Computed values

CH3CH2CH2C on the (10-11) surface of ruthenium / rev-vdW-DF2 / total net Bader charge summed over the adsorbate atoms -0.52 e / ΔΦ upon adsorption (1 adsorbate per 0.93 nm²) -0.66 eV / harmonic ν_max of the adsorbate 3012 cm^-1
CHC(O)CHC adsorbed on Mo(110) / rev-vdW-DF2 / total net Bader charge summed over the adsorbate atoms -2.15 e / ΔΦ upon adsorption (1 adsorbate per 1.12 nm²) -0.12 eV / harmonic ν_max of the adsorbate 2998 cm^-1